Formula, Space group, System, Method, Remark, Result
a-SiO2 with an OH site density of 4.1 sites/nm², -, "reaction O-[C3H9Si]* + MoF6 → O-MoF5* + [C3H9Si]F at a full inhibitor layer of (dimethylamino)trimethylsilane (bound by SiMe3(NMe2) + H* → SiC3H9* + C2H7N; 2.8 per nm²), A = 1.45 nm² per cell", r²SCAN+rVV10, one patch of a glass that a learned potential made; the slab has a lower form, "d_TS(Si–F), reacting atoms 1.99 angstrom; d_TS(Mo–O), reacting atoms 2.03 angstrom; d_TS(Si–O), reacting atoms 2.16 angstrom; d_TS(Mo–F), reacting atoms 2.03 angstrom"
the aqueous cleavage of the Si-Si bond of SiH2(OH)-Si(SiH3)2GeH3 (a cluster model of SiGe) by HF, -, "3 further explicit waters, etchant at 1 mol/L, associative path", ωB97M-V/SMD//B3LYP-D4, this method missed its lab check; the change with temperature is unreliable, Gibbs free energy barrier at 80 °C (largest rise from the reactants or any preceding minimum) 64.6 kJ mol⁻¹; log10 of the Eyring rate constant per bond (s⁻¹) at 80 °C and 1 M etchant 3.3
the reaction Mo(N(CH3)2)4(g) + 2 BH3(g) → Mo(s) + 2 BH2N(CH3)2(g) + 2 CH2NH(g) + 2 CH4(g), -, -, r²SCAN+rVV10//rev-vdW-DF2, "this method missed its lab check, putting depositions too far uphill", "ΔE_elec of reaction -3.91 eV; Δ_rG at 200 °C, p_i = 1 bar for every gas -5.98 eV; Δ_rG at 300 °C, p_i = 1 bar for every gas -6.42 eV; Δ_rG at 400 °C, p_i = 1 bar for every gas -6.84 eV"
interstitial N at the metastable form of the coincidence interface of Si-terminated NiSi2(111) with O-terminated α-quartz SiO2(0001), -, "most stable interstitial site, one solute atom per 0.88 nm², matched at 7:4 surface cells, rotated by 19.1°, SiO2 strained by 2.4% and 2.4%", r²SCAN, "not checked against measurements; an idealized interface, with no sites tried inside the SiO2; the partner has distorted; the clean interface may be only metastable", "ΔE_seg (bulk interstitial reference in NiSi2, negative = segregation favored) -2.86 eV"
low-density non-crystalline InGaZnO4 (mass density 5.53 g/cm³), -, "Zn atom (bonded to 4 O; 3.30 Å from the defect) at an O vacancy holding two H (charge 0; as two H on metals; the missing O was bonded to 3 In and 1 Ga; nearest metals Ga at 1.9 Å, In at 2.3 Å, In at 2.4 Å, In at 2.8 Å and In at 3.6 Å)", r²SCAN, not checked against measurements; a learned potential made the glass; includes a lasting rearrangement of the glass; with the core hole its sign may differ, initial-state Zn 1s core-level binding energy shift relative to the Zn average in the defect-free film -0.05 eV; initial-state zinc 1s core-electron binding energy minus that of the same atom without the defect 0.00 eV
"ruthenium thermal ALD on Ru(0001), precursor RuH2(PF3)4, second reactant CH3CH2I, third reactant H2", -, "doses: 10 Pa for 2 s then 100 Pa for 10 s then 100 Pa for 10 s, with 5 s purges", a mean-field microkinetic model on RPBE//rev-vdW-DF2 (worse than guessing on published processes), "this model missed its lab check; no growth of Ru, with solid C favoured; that may be false, as this functional puts deposition too far uphill", net Ru gain per ALD cycle at a substrate temperature of 100 °C 0.00 atoms/nm²; net Ru gain per ALD cycle at a substrate temperature of 200 °C 0.00 atoms/nm²; net Ru gain per ALD cycle at a substrate temperature of 300 °C 0.00 atoms/nm²; net Ru gain per ALD cycle at a substrate temperature of 400 °C 0.00 atoms/nm²
otherwise chlorine-terminated Si(001) 2x1 surface, -, "reaction H* + H* → H2(g) (recombinative desorption) at the two atoms of one dimer (Si-H and Ge-H), A = 2.36 nm² per surface cell", r²SCAN+rVV10, this method missed its lab check on barriers; a higher saddle may lie on the way; other bonds change too; the surface rearranged as it relaxed, activation energy 2.25 eV; ΔE‡_rev (adsorbed products) 0.46 eV
clean (-111)-oriented slab of monoclinic HfO2, -, "etch step Cl2(g) → Cl (on 1 Hf and 1 O) + Cl (on 1 Hf) (Cl2 breaking its Cl-Cl bond), surface area of 1.31 nm² per cell", r²SCAN+rVV10, the saddle covers only a later part of the step, TS Bader partial charge on the reacting Hf atom 2.65 e; TS Bader partial charge on the reacting O atom -0.97 e
"Si(100)-(2×1), with one H on each dimer atom", -, "etch step Br2(g) → Br (on its neighbour Si) + Br (on the site's own Si), with the surface's Si-Si parted (the first reaction of Br2 near the Si-Si back bond of (*Si)2(*SiH)SiH), 1.18 nm² cell", rev-vdW-DF2//r²SCAN+rVV10, not checked against measurements, "pre-reaction adsorption energy, negative for a bound state -0.39 eV; ΔE_rxn (separated reactants → product) -2.44 eV"
zinc oxide, -, "potassium replacing zinc, ground-state configuration in each charge state", r²SCAN, not checked against measurements, "algebraically smallest eigenvalue of P_ij, the elastic dipole tensor, in the -1 charge state with E_F at the valence-band edge (positive if the crystal expands) 10.3 eV; elastic dipole P_mid (intermediate eigenvalue, positive for outward expansion of the crystal), charge -1, E_F = VBM 10.8 eV; highest elastic dipole principal value for the defect with charge -1, Fermi level at the top of the valence band (expansion positive) 10.8 eV"
TS1 structure for attack of HF on Ga(OH)2(H2O)-NHGa(OH)2(H2O) (a molecular model of GaN) leading to Ga–N cleavage in water, -, "3 further explicit waters, etchant at 1 mol/L, a path on which the metal first binds the new group; at this point: Ga-F forms and H transfer", B3LYP-D4/C-PCM, -, Ga–N_LG distance (LG: leaving group) 1.956 angstrom; magnitude of the unstable-mode frequency 63 cm⁻¹; length of the forming Ga–F bond 2.800 angstrom; angle θ between the incipient bond and the bond to the leaving group (LG) 74 deg
W, Im-3m, "(4 3 -1) surface, unreconstructed, vicinal to (110)", RPBE on rescaled PBEsol geometries, not checked against measurements, WF 4.40 eV
CoSi, P213, "free-standing 0.66 nm thick (100) film, 12 atomic layers, both faces Co/Si-terminated and cut 1.32 Å above the next Co/Si layer, 300 K, current along the less conductive in-plane <100> axis", PBEsol on rescaled r²SCAN geometries, not checked against measurements; functionals differ widely on its moments, Sharvin conductance per width G_Sh/W at a Fermi-level offset of -0.2 eV 2.52 G₀/nm; Sharvin conductance per width G_Sh/W at a Fermi-level offset of -0.1 eV 2.97 G₀/nm; Sharvin conductance per width G_Sh/W at a Fermi-level offset of +0.1 eV 4.52 G₀/nm; Sharvin conductance per width G_Sh/W at a Fermi-level offset of +0.2 eV 4.90 G₀/nm
model 2 of the a-SiO2/a-InGaZnO4 interface with a nearby oxygen vacancy, -, "mixed In/Si coordination (2 In, 1 Si), 0.5 Å inside a-InGaZnO4 from interface 2", HSE06, one site in one model; this method missed its lab check, "isotropic 29Si hyperfine splitting constant of the atom bearing the most spin density, in the +1 charge state -1002.6 MHz"
the reaction Rh(acac)2* → Rh(CH3C(O)CHC(CH2)O)(acac)* + H* on Rh(111), -, acac: acetylacetonate, harmonic transition-state theory on r²SCAN+rVV10//rev-vdW-DF2, the same calculation in rev-vdW-DF2 missed its lab check on barriers; the slab's lower magnetic state isn't used, "log10 of the forward rate coefficient in s⁻¹ at 200 °C 10.8; log10 of the forward rate coefficient in s⁻¹ at 300 °C 11.3; log10 of the forward rate coefficient in s⁻¹ at 400 °C 11.7; common logarithm of the rate constant of the back reaction in s⁻¹ per site, at 300 °C and unit coverages 5.7"
Si–N bond cleavage in Si(NHSiH3)(OSiH3)(OH)-NHSiH3 (silicon oxynitride cluster model) via acid hydrolysis with H3O⁺ in water, -, "extra explicit waters: 3, etchant: 1 M, mechanism: associative", PBE0-D3(BJ)/SMD//B3LYP-D4, this method missed its lab check, "reactant-complex free energy at 25 °C, referenced to the free reactants 20.7 kJ mol⁻¹; free energy of the Si–O bond-forming transition state TS1 relative to the isolated reactants at 25 °C 53.4 kJ mol⁻¹; free energy of intermediate 1 (adduct) at 25 °C with respect to the separated reactants 36.0 kJ mol⁻¹; Gibbs free energy of the second intermediate (adduct) relative to the separated reactants at 25 °C 47.0 kJ mol⁻¹; free energy of adduct intermediate IM3 with respect to the isolated reactants at 25 °C 4.8 kJ mol⁻¹; TS4 Gibbs energy ΔG referenced to the separate reactants at 25 °C (Si–N bond rupture) 25.1 kJ mol⁻¹"